First-principles data

| Formula | Space group | System | Method | Remark | Result |
|---|---|---|---|---|---|
| a shorted capacitor of tetragonal (P42/nmc) ZrO2 (100) between W(110) electrodes | - | 8 cation planes thick, clamped to the polar phase's lattice, pseudocubic indices, fourfold axis in the plane along the polar phase's long axis, bcc W strained to fit the film, abrupt single-domain model | r2SCAN+rVV10 | not checked against measurements | energy relative to the same capacitor with a polar film 45 meV per formula unit; part of the energy relative to the polar capacitor that comes from the two interfaces and the field 0.12 J/m² |
| monoclinic ZrO₂ | - | germanium replacing zirconium paired with an oxygen monovacancy, charge +2, on the O site with 3 Zr at 2.05 to 2.16 Å, atom: O with 1 Ge at 1.85 Å and 3 Zr at 2.19 to 2.71 Å, 1.8 Å from the defect | HSE06 ΔSCF on r2SCAN geometries | such values missed their lab check | core-level O 1s binding-energy shift (relative to the same site in the perfect crystal) 1.02 eV; core-level O 1s binding-energy shift (relative to the mean over O's sites in the perfect crystal) 1.27 eV |
| Ni interstitial in a-CaMgSi₂O₆ | - | in charge state +2, EF = (E_VBM + E_CBM)/2, averaged over the most favourable site per cell | DD-PBE0 on r2SCAN geometries | not checked against measurements; a learned potential made the glass | solution energy (against a free Ni atom) -3.63 eV |
| a-InGaZnO₄ at a low density of 4.75 g/cm³ | - | O atom (bonded to 1 In, 1 Ga and 1 Zn; 3.66 Å from the defect) at interstitial H (charge -1; as a hydroxyl; nearest metals Ga at 2.4 Å, Zn at 2.6 Å, In at 2.8 Å, Zn at 3.3 Å and Zn at 3.4 Å) | r²SCAN | not checked against measurements; a learned potential made the glass; metals trap two of the electrons, and in HSE06 such forms are almost never as stable as charge +1; includes a lasting rearrangement of the glass; without the cell's charged background, about 0.2 eV higher per unit of positive charge; with the core hole its sign may differ | initial-state O 1s binding-energy shift (relative to its element's mean in the defect-free film) -0.21 eV; initial-state O 1s binding-energy shift (relative to the same atom without the defect) 0.02 eV |
| titanium silicide TiSi₂ | Cmcm | germanium replacing silicon, Si (4c), 1NN: Si, 2.51 Å | LAK + defect scattering theory | not checked against measurements | residual resistivity in the dilute limit (averaged over directions) 0.581 μΩ cm per at.% |
| otherwise H-covered Si(001)-2×1 | - | reaction SnH4(g) → SnH3* + H* (dissociative adsorption) at the two atoms of one dimer (bare Ge and bare Ge), 2.36 nm² cell | transition-state theory on ωB97M-V//r2SCAN+rVV10 | r2SCAN+rVV10 missed its lab check on barriers | log10 of the rate constant of crossing the barrier in s⁻¹ (from the adsorbed state, 800 °C) 11.1; log10 of the rate constant of crossing the barrier in s⁻¹ (from the adsorbed state, 1000 °C) 11.3 |
| the gas-phase ion-pair formation e⁻ + InMe(dmp) → InMe⁻ + dmp⁺ (rearranged) + e⁻ | - | dmp: 3-dimethylaminopropyl | PBE0-D3(BJ)//ωB97X-D3(BJ) | not checked against measurements | thermochemical threshold energy at 0 K 6.31 eV |
| clean (100)-oriented TiN surface | - | inhibitor layer of benzotriazole (bound by benzotriazole → C6H4N3* + ½ H2), simulation cell cross-section 1.78 nm² | r2SCAN+rVV10 | this method missed its lab check on layers' densities and losses; its electronic state is in doubt | reaction energy per added molecule (from 3.4 to 3.9 per nm²) -2.23 eV; reaction energy per added molecule (from 3.9 to 4.5 per nm²) -1.76 eV; reaction energy per added molecule (from 4.5 to 5 per nm²) -0.96 eV; reaction energy per added molecule (from 5 to 5.6 per nm²) 1.17 eV |
| CN adsorbed on the clean Cu(111) surface | - | associative (non-dissociative) adsorption at 1.14 nm⁻² | vdW-DF2 | - | shortest bond from adsorbate C to surface Cu 2.12 Å |
| gaseous Si(CH3)3(N(C(CH3)(NCH(CH3)2))(CH(CH3)2)) | - | - | PBE0-D3(BJ) | - | Si-N distance 1.79 Å; shortest Si-C distance 1.870 Å; longest Si-C distance 1.89 Å |
| tetragonal BaTiO3 | P4mm | Al on Ti's site | DD-RSH-CAM | the perfect host is probably unstable at 0 K | distance from the Al atom to its nearest neighbour, O (charge +1) 1.79 Å; displacement of the Al atom from the lattice site (charge +1) 0.50 Å; distance from the Al atom to its nearest neighbour, O (charge -1) 1.86 Å; displacement of the Al atom from the lattice site (charge -1) 0.03 Å |
| reaction cyclo[CH2CH2CHCHCH]* → CpH* + H* on Al-terminated γ-TiAl(110) | - | - | optB88-vdW//rev-vdW-DF2 | not checked against measurements | reaction energy (each species adsorbed separately) 0.03 eV |
| Pd2Be | I4/mmm | r2SCAN structure | PBEsol + Boltzmann transport with a constant relaxation time | the same calculation in r2SCAN missed its lab check on Hall coefficients for a constant mean free path; a component's sign depends on the scattering that is assumed | ordinary weak-field Hall coefficient at 295 K (negative if electron-like) (field along a) -0.676 ×10⁻¹⁰ m³/C; ordinary weak-field Hall coefficient at 295 K (negative if electron-like) (field along c) 0.048 ×10⁻¹⁰ m³/C; ordinary weak-field Hall coefficient at 295 K (negative if electron-like) (averaged over directions) -0.435 ×10⁻¹⁰ m³/C |
| bixbyite In₂O₃ | Ia3̄ | carbon replacing oxygen paired with an oxygen monovacancy, ground-state configuration in each charge state | HSE | not checked against measurements | lowest principal value of the elastic dipole (positive if it expands the crystal) (charge 0) 6.2 eV; middle principal value of the elastic dipole (positive if it expands the crystal) (charge 0) 10.3 eV; highest principal value of the elastic dipole (positive if it expands the crystal) (charge 0) 12.1 eV |
| gas-phase dissociative ionization e⁻ + MoOCl(OEt) → MoO(OEt) + Cl⁺ + 2 e⁻ | - | - | CCSD(T)//ωB97X-D3(BJ) | not checked against measurements; some of this molecule's thresholds have a large triples correction | thermochemical threshold energy at 0 K 17.19 eV |
| rutile TiO2 with 2 Al for Ti and 1 O vacancy in 8 formula units | - | lowest arrangement found, (110) film strained 50% of the way to the lattice of IrO2, space group Cm, the ideal rutile cell's axes a ≤ b, single domain at 0 K and fixed strain | r2SCAN+rVV10 with PBEsol's Born charges and ε∞ | this method missed its lab check; r2SCAN+rVV10 missed a lab check of how strain shifts anatase's soft mode; undoped rutile TiO2 comes out much too soft | polarization induced by 1 MV/cm (normal to the film, in the softer sense) 3.01 μC/cm²; energy density stored at 1 MV/cm (normal to the film, in the softer sense) 1.55 J/cm³ |
| pristine Mo(110) | - | bis(diethylamino)silane adsorbed on a full inhibitor layer of (dimethylamino)trimethylsilane (bound by SiMe3(NMe2) → SiC5H14N* + ½ H2; 2.0 per nm²), less one molecule per cell,, simulation cell cross-section 1.54 nm² | optB88-vdW//r2SCAN+rVV10 | not checked against measurements | molecular adsorption energy (negative if bound) -3.12 eV |
| silanol-terminated alpha-quartz SiO₂ (0001) surface, 9.7 OH nm⁻², all geminal | - | etch step (*O)2Si(OH)2 + HI(g) → (*O)2SiI(OH) + H2O(g) (HI replacing OH), 1.44 nm^2 surface supercell | rev-vdW-DF2//r2SCAN+rVV10 | r2SCAN+rVV10 missed its lab check on barriers; a higher saddle may lie on the way; the saddle covers only a later part of the step | activation barrier (from the adsorbed state) 1.17 eV; transition-state energy (relative to the separated reactants) 0.97 eV; overall barrier (largest rise from any state to a later one, desorption included) 1.17 eV |
| antipolar orthorhombic (Pbca) ZrO2 with Ta on 12.5% of the cation sites and compensating vacancies on 3.12% of the cation sites | - | stress-free, one quasi-random Zr27Ta4O64 cell | r²SCAN | not checked against measurements | calculated band gap (counting any defect levels) 3.88 eV |
| isolated system of one neutral copper atom and one neutral gallium atom | - | most stable electronic state found | scalar-relativistic r2SCAN | - | highest occupied orbital energy (0.6 Å apart) -5.20 eV; highest occupied orbital energy (0.7 Å apart) -6.32 eV; highest occupied orbital energy (0.8 Å apart) -5.94 eV; highest occupied orbital energy (0.9 Å apart) -5.41 eV; highest occupied orbital energy (1 Å apart) -5.14 eV; highest occupied orbital energy (1.1 Å apart) -4.67 eV |
| the aqueous equilibrium [PtCl2(H2O)2] ⇌ [PtCl2(OH)(H2O)]⁻ + H⁺ | - | - | DLPNO-CCSD(T)/CBS//B3LYP-D4 plus ωB97M-V/SMD solvation with no outer waters and a literature proton hydration energy | the same calculation in ωB97M-V/SMD missed its lab check; the method's mean absolute error on like measurements is 4.4 log units | pKa at 25 °C 5.5 |
| amorphous 1:3:6 indium-gallium-zinc oxide | - | O atom (bonded to 1 Ga and 3 Zn; 2.84 Å from the defect) at interstitial H (charge -1; as H on metal; nearest metals Ga at 1.6 Å, Ga at 2.3 Å, Zn at 2.6 Å, Zn at 3.1 Å and Zn at 3.3 Å) | HSE06 on r2SCAN geometries | such values missed their lab check; a learned potential made the glass; usually not the lowest form at this charge | quadrupole coupling C_Q of ¹⁷O 3.16 MHz |
| amorphous 2:1:2 indium-gallium-zinc oxide | - | O atom (of a hydroxyl; neighbours Zn at 1.97 Å (which has 5 O), In at 2.25 Å (6 O); H at 0.983 Å; 0.98 Å from the defect) at interstitial H (charge +1; as a hydroxyl; nearest metals Ga at 2.3 Å, Zn at 2.5 Å, In at 2.5 Å, Ga at 2.6 Å and Zn at 2.9 Å), 1 eV smearing, energy calibration from the experimental ZnO peak position | r2SCAN with half a core hole | not checked against measurements; a learned potential made the glass | peak cross-section of the O K-edge absorption (1st of 3 peaks) 0.96 Mb; peak cross-section of the O K-edge absorption (2nd of 3 peaks) 1.41 Mb; peak cross-section of the O K-edge absorption (3rd of 3 peaks) 0.57 Mb |
| aqueous-phase Al–O bond breaking by the HF₂⁻ anion in aluminum silicate modeled by the Al(OH)₂(H₂O)-OSi(OH)₃ cluster | - | 3 additional explicit water molecules, 1 M etchant, pathway in which the metal first binds the incoming group | DLPNO-CCSD(T)/CBS//B3LYP-D4 plus ωB97M-V/SMD solvation | this method missed its lab check; in ωB97M-V/SMD it lies below a neighboring minimum, so is no barrier from that side; includes the metal's uptake of water; the metal may hold too few waters; forms with a further bridge, which can be much lower, were left out | Gibbs energy of the fourth transition state relative to the separated reactants (Al-O breaks, 25 °C) -48.4 kJ/mol |
| amorphous 3:1:2 indium-gallium-zinc oxide | - | Zn atom (bonded to 4 O at 1.92 to 2.00 Å), sample 2, generated by quenching, no defect introduced | HSE06 on r2SCAN geometries | such values missed their lab check; a learned potential made the glass | quadrupole coupling C_Q of ⁶⁷Zn 10.2 MHz |
| elementary step HCOOH* + F* → HCOO* + HF* on Ru(0001) | - | - | harmonic transition-state theory on r2SCAN+rVV10//rev-vdW-DF2 | the same calculation in rev-vdW-DF2 missed its lab check on barriers | log10 of the backward rate constant in s⁻¹ (300 °C, per site at unit coverages) 9.7 |
| splitting of CHCO* into co-products CH* and CO* on the (211) face of iridium | - | - | harmonic transition-state theory on optB88-vdW//rev-vdW-DF2 | the same calculation in rev-vdW-DF2 missed its lab check on barriers | log10 of the forward rate constant in s⁻¹ (200 °C) 9.6; log10 of the forward rate constant in s⁻¹ (300 °C) 10.4; log10 of the forward rate constant in s⁻¹ (400 °C) 10.9; log10 of the backward rate constant in s⁻¹ (300 °C, per site at unit coverages) -1.7 |
| Si₂H₆ adsorbed on hydroxylated hexagonal La₂O₃(0001) with 10.0 OH per nm² | - | associative (non-dissociative) adsorption at 0.83 nm⁻² | HSE06-D3//r2SCAN+rVV10 | not checked against measurements; one of several forms of this termination; the surface is metastable, as it has a lower form | adsorption energy (negative if bound) -0.72 eV |
| InF₃ (011̄2) surface | - | ligand transfer F* + SiHCl(CH3)2 → Cl* + SiHF(CH3)2, which hands Cl to a top In atom (originally bonded to 6 F), 1.17 nm^2 surface supercell | HSE06-D3(BJ)//r2SCAN+rVV10 | r2SCAN+rVV10 missed its lab check on barriers | activation barrier (from the adsorbed state) 0.23 eV; transition-state energy (relative to the separated reactants) -0.28 eV; reverse barrier (from the adsorbed products) 0.94 eV; overall barrier (largest rise from any state to a later one, desorption included) 0.48 eV |
| wurtzite GaN | P63mc | P on N's site next to interstitial H, charge -1, atom: Ga with 1 H at 1.63 Å, 3 N at 1.99 to 2.00 Å and 1 P at 2.25 Å, 1.6 Å from the defect | PBEsol ΔSCF on r2SCAN geometries | such values missed their lab check, which had only other elements | core-level Ga 2p binding-energy shift (relative to the perfect crystal) -1.04 eV |
| wurtzite Al0.67Sc0.33N with Ga on 16.7% of the cation sites | - | (0001) film at +1% biaxial strain, one quasi-random Al24Sc16Ga8N48 cell | r²SCAN | the same calculation in r2SCAN+rVV10 missed its lab check | optical permittivity perpendicular to c 5.16; optical permittivity along c 5.41 |
| adsorbed AlH(CH₃) on Al/Ir-terminated IrAl(110) | - | - | rev-vdW-DF2 | a bond is so stretched that an adsorbate may be little more than its pieces | net Bader charge on the adsorbate 1.10 e; work function change on adsorption (one adsorbate per 1.02 nm²) -0.47 eV; highest harmonic wavenumber of the adsorbate 3026 cm-1 |